* Br1 Cs1, film, in (10-10) orientation,, ≈13-Å-thick layer: DFT (PBEsol) conduction band minimum below the vacuum level 0.87 eV
* PdZrF6 (R-3), neutral Pd interstitial, 32-atom cell: DFT (PBEsol) density of electronic states g(E) within roughly 0.4 eV on either side of the Fermi level 0.576 states/eV per atom